When Pca21-phase HfO$_{2}$ in which Ce fills adjacent cation planes normal to a in turn, on 12.5% of the cation sites (stress-free, Hf28Ce4O64 cell, uniform polarization reversal with the polar and spacer layers swapping roles) is calculated with r2SCAN (remark: the same calculation in r2SCAN+rVV10 missed its lab check; another path to the same state is lower; real films switch at far lower fields), the intrinsic coercive field for forward switching, from the steepest slope of the energy path is 12.6 MV/cm and the intrinsic E$_{c}$ from the steepest slope of the path (backward) is 12.6 MV/cm.
We ran r2SCAN on zinc- and niobium-codoped wurtzite GaN, with 33.3% and 16.7% of cation sites occupied, respectively (stress-free, one quasi-random Ga24Zn16Nb8N48 cell, uniform polarization reversal through the layered hexagonal structure) (remark: the same calculation in r2SCAN+rVV10 missed its lab check; real films switch at far lower fields) and found that its intrinsic coercive field for forward switching, from the steepest slope of the energy path is 18.9 MV/cm and its intrinsic E$_{c}$ from the steepest slope of the path (backward) is 23.0 MV/cm.
We ran r2SCAN on HfO$_{2}$ (polar orthorhombic Pca2₁) doped with Y on 6.25% of the cation sublattice and charge-balanced by vacancies on 1.56% of O sites (stress-free, one quasi-random Hf30Y2O63 cell, uniform polarization reversal with the polar and spacer layers swapping roles) (remark: the same calculation in r2SCAN+rVV10 missed its lab check; another path to the same state is lower; real films switch at far lower fields) and found that its intrinsic coercive field for forward switching, from the steepest slope of the energy path is 13.8 MV/cm and its intrinsic E$_{c}$ from the steepest slope of the path (backward) is 11.7 MV/cm.
We ran LDA on polar orthorhombic (Pca21) HfO2 with Gd on 6.25% of the cation sites, Sc on 6.25% of the cation sites and compensating vacancies on 3.12% of the O sites (stress-free, one quasi-random Hf28Gd2Sc2O62 cell, uniform polarization reversal with the polar and spacer layers swapping roles) (remark: the same calculation in r2SCAN+rVV10 missed its lab check; real films switch at far lower fields) and found that its intrinsic coercive field for forward switching, from the steepest slope of the energy path is 8.9 MV/cm and its intrinsic E$_{c}$ from the steepest slope of the path (backward) is 7.2 MV/cm.
When HfO$_{2}$ (polar orthorhombic Pca2₁) doped with In on 6.25% of the cation sublattice and charge-balanced by vacancies on 1.56% of O sites (stress-free, one quasi-random Hf30In2O63 cell, uniform polarization reversal with the polar and spacer layers swapping roles) is calculated with r2SCAN+rVV10 (remark: this method missed its lab check; another path to the same state is lower; real films switch at far lower fields), the intrinsic coercive field for forward switching, from the steepest slope of the energy path is 17.3 MV/cm and the intrinsic E$_{c}$ from the steepest slope of the path (backward) is 17.2 MV/cm.
When HfO$_{2}$ (polar orthorhombic Pca2₁) doped with Yb on 6.25% of the cation sublattice and charge-balanced by vacancies on 1.56% of O sites (stress-free, one quasi-random Hf30Yb2O63 cell, uniform polarization reversal through the tetragonal structure) is calculated with r2SCAN (remark: the same calculation in r2SCAN+rVV10 missed its lab check; the tetragonal structure is distorted; real films switch at far lower fields), the intrinsic coercive field for forward switching, from the steepest slope of the energy path is 16.9 MV/cm and the intrinsic E$_{c}$ from the steepest slope of the path (backward) is 16.2 MV/cm.
We ran LDA on ZrO$_{2}$ (polar orthorhombic Pca2₁) doped with Ni on 3.12% of the cation sublattice and charge-balanced by vacancies on 1.56% of O sites (stress-free, one quasi-random Zr31NiO63 cell, uniform polarization reversal through the tetragonal structure) (remark: the same calculation in r2SCAN+rVV10 missed its lab check; probably an upper bound; real films switch at far lower fields) and found that its intrinsic coercive field for forward switching, from the steepest slope of the energy path is 10.6 MV/cm and its intrinsic E$_{c}$ from the steepest slope of the path (backward) is 14.3 MV/cm.
We ran r2SCAN+rVV10 on HfO$_{2}$ (Pca2₁) doped with Si at 6.25% of the cation sublattice ((111) film at 0% biaxial strain, one quasi-random Hf30Si2O64 cell, uniform polarization reversal with the polar and spacer layers swapping roles) (remark: this method missed its lab check; another path to the same state is lower; real films switch at far lower fields) and found that its intrinsic coercive field for forward switching, from the steepest slope of the energy path is 9.1 MV/cm and its intrinsic E$_{c}$ from the steepest slope of the path (backward) is 9.2 MV/cm.
We ran LDA on polar orthorhombic (Pca21) HfO$_{2}$ ((111) film at -2% biaxial strain, uniform polarization reversal through the tetragonal structure) (remark: the same calculation in r2SCAN+rVV10 missed its lab check; real films switch at far lower fields) and found that its intrinsic coercive field for forward switching, from the steepest slope of the energy path is 16.5 MV/cm and its intrinsic E$_{c}$ from the steepest slope of the path (backward) is 16.4 MV/cm.
We ran PBEsol on polar orthorhombic HfO$_{2}$ (space group Pca2_1) with 6.25% of the cations replaced by Ca and 6.25% by Mo (stress-free, one quasi-random Hf28Ca2Mo2O64 cell, uniform polarization reversal with oxygen crossing the cation planes, through Pbcm) (remark: the same calculation in r2SCAN+rVV10 missed its lab check; real films switch at far lower fields) and found that its intrinsic coercive field for forward switching, from the steepest slope of the energy path is 18.6 MV/cm and its intrinsic E$_{c}$ from the steepest slope of the path (backward) is 17.7 MV/cm.
When Pca2_1 ZrO$_{2}$:Sn with 3.12% Sn on the cation sublattice and 3.12% uncompensated O vacancies on the O sublattice (stress-free, one quasi-random Zr31SnO62 cell, uniform polarization reversal with oxygen crossing the cation planes, through Pbcm) is calculated with r2SCAN+rVV10 (remark: this method missed its lab check; real films switch at far lower fields), the intrinsic coercive field for forward switching, from the steepest slope of the energy path is 12.6 MV/cm and the intrinsic E$_{c}$ from the steepest slope of the path (backward) is 11.1 MV/cm.
We ran r2SCAN+rVV10 on polar orthorhombic (Pca21) Hf0.5Zr0.5O2 with Te on 12.5% of the cation sites (stress-free, one quasi-random Hf14Zr14Te4O64 cell, uniform polarization reversal with oxygen crossing the cation planes, through Pbcm) (remark: this method missed its lab check; real films switch at far lower fields) and found that its intrinsic coercive field for forward switching, from the steepest slope of the energy path is 17.5 MV/cm and its intrinsic E$_{c}$ from the steepest slope of the path (backward) is 18.7 MV/cm.
We ran LDA on wurtzite-structure AlN with 8.33% of its cation sites occupied by Sc ((0001) film at 0% biaxial strain, one quasi-random Al44Sc4N48 cell, uniform polarization reversal through the layered hexagonal structure) (remark: the same calculation in r2SCAN+rVV10 missed its lab check; real films switch at far lower fields) and found that its intrinsic coercive field for forward switching, from the steepest slope of the energy path is 32.9 MV/cm and its intrinsic E$_{c}$ from the steepest slope of the path (backward) is 32.9 MV/cm.
We ran PBEsol on polar orthorhombic (Pca21) HfO2 with Ti on 3.12% of the cation sites (stress-free, one quasi-random Hf31TiO64 cell, uniform polarization reversal with oxygen crossing the cation planes, through Pbcm) (remark: the same calculation in r2SCAN+rVV10 missed its lab check; real films switch at far lower fields) and found that its intrinsic coercive field for forward switching, from the steepest slope of the energy path is 17.3 MV/cm and its intrinsic E$_{c}$ from the steepest slope of the path (backward) is 17.3 MV/cm.
When ZrO$_{2}$ (polar orthorhombic Pca2₁) doped with Ba on 3.12% of the cation sublattice and charge-balanced by vacancies on 1.56% of O sites ((001) film at +1% biaxial strain, one quasi-random Zr31BaO63 cell, uniform polarization reversal with oxygen crossing the cation planes, through Pbcm) is calculated with r2SCAN+rVV10 (remark: this method missed its lab check; real films switch at far lower fields), the intrinsic coercive field for forward switching, from the steepest slope of the energy path is 14.2 MV/cm and the intrinsic E$_{c}$ from the steepest slope of the path (backward) is 14.1 MV/cm.
We ran LDA on ZrO$_{2}$ (Pca2₁) doped with Ti at 12.5% of the cation sublattice (stress-free, one quasi-random Zr28Ti4O64 cell, uniform polarization reversal with oxygen crossing the cation planes, through Pbcm) (remark: the same calculation in r2SCAN+rVV10 missed its lab check; real films switch at far lower fields) and found that its intrinsic coercive field for forward switching, from the steepest slope of the energy path is 12.8 MV/cm and its intrinsic E$_{c}$ from the steepest slope of the path (backward) is 12.7 MV/cm.
We ran PBEsol on wurtzite AlN co-doped with Zn on 2.08% of cation sites and O on 2.08% of anion sites (stress-free, one quasi-random Al47ZnN47O cell, uniform polarization reversal through the layered hexagonal structure) (remark: the same calculation in r2SCAN+rVV10 missed its lab check; real films switch at far lower fields) and found that its intrinsic coercive field for forward switching, from the steepest slope of the energy path is 27.8 MV/cm and its intrinsic E$_{c}$ from the steepest slope of the path (backward) is 27.8 MV/cm.
We ran LDA on HfO$_{2}$ (polar orthorhombic Pca2₁) doped with In on 12.5% of the cation sublattice and charge-balanced by vacancies on 3.12% of O sites (stress-free, one quasi-random Hf28In4O62 cell, uniform polarization reversal with the polar and spacer layers swapping roles) (remark: the same calculation in r2SCAN+rVV10 missed its lab check; real films switch at far lower fields) and found that its intrinsic coercive field for forward switching, from the steepest slope of the energy path is 11.7 MV/cm and its intrinsic E$_{c}$ from the steepest slope of the path (backward) is 14.4 MV/cm.
When ZrO$_{2}$ (Pca2₁) doped with Ce at 6.25% of the cation sublattice ((111) film at -3% biaxial strain, one quasi-random Zr30Ce2O64 cell, uniform polarization reversal through the tetragonal structure) is calculated with PBEsol (remark: the same calculation in r2SCAN+rVV10 missed its lab check; real films switch at far lower fields), the intrinsic coercive field for forward switching, from the steepest slope of the energy path is 11.1 MV/cm and the intrinsic E$_{c}$ from the steepest slope of the path (backward) is 8.0 MV/cm.
When polar orthorhombic ZrO$_{2}$ whose cation sites are 3.12% Al and 3.12% Y, with 1.56% of the O sites vacant to compensate (stress-free, one quasi-random Zr30AlYO63 cell, uniform polarization reversal with oxygen crossing the cation planes, through Pbcm) is calculated with LDA (remark: the same calculation in r2SCAN+rVV10 missed its lab check; real films switch at far lower fields), the intrinsic coercive field for forward switching, from the steepest slope of the energy path is 12.9 MV/cm and the intrinsic E$_{c}$ from the steepest slope of the path (backward) is 12.9 MV/cm.
When Hf$_{0.5}$Zr$_{0.5}$O$_{2}$ (polar orthorhombic Pca2₁) doped with Cd on 6.25% of the cation sublattice and charge-balanced by vacancies on 3.12% of O sites (stress-free, one quasi-random Hf15Zr15Cd2O62 cell, uniform polarization reversal with the polar and spacer layers swapping roles) is calculated with LDA (remark: the same calculation in r2SCAN+rVV10 missed its lab check; real films switch at far lower fields), the intrinsic coercive field for forward switching, from the steepest slope of the energy path is 9.4 MV/cm and the intrinsic E$_{c}$ from the steepest slope of the path (backward) is 5.3 MV/cm.
When wurtzite-structure GaN with 16.7% of its cation sites occupied by Sc ((0001) film at -2% biaxial strain, one quasi-random Ga40Sc8N48 cell, uniform polarization reversal through the layered hexagonal structure) is calculated with r2SCAN+rVV10 (remark: this method missed its lab check; real films switch at far lower fields), the intrinsic coercive field for forward switching, from the steepest slope of the energy path is 43.2 MV/cm and the intrinsic E$_{c}$ from the steepest slope of the path (backward) is 44.1 MV/cm.
We ran r2SCAN+rVV10 on wurtzite GaN with La on 16.7% of the cation sites ((0001) film at 0% biaxial strain, one quasi-random Ga40La8N48 cell, uniform polarization reversal through the layered hexagonal structure) (remark: this method missed its lab check; real films switch at far lower fields) and found that its intrinsic coercive field for forward switching, from the steepest slope of the energy path is 38.9 MV/cm and its intrinsic E$_{c}$ from the steepest slope of the path (backward) is 39.6 MV/cm.
When polar orthorhombic (Pca21) HfO2 with Mg on 3.12% of the cation sites and compensating vacancies on 1.56% of the O sites ((111) film at +1% biaxial strain, one quasi-random Hf31MgO63 cell, uniform polarization reversal with oxygen crossing the cation planes, through Pbcm) is calculated with r2SCAN (remark: the same calculation in r2SCAN+rVV10 missed its lab check; real films switch at far lower fields), the intrinsic coercive field for forward switching, from the steepest slope of the energy path is 19.2 MV/cm and the intrinsic E$_{c}$ from the steepest slope of the path (backward) is 18.3 MV/cm.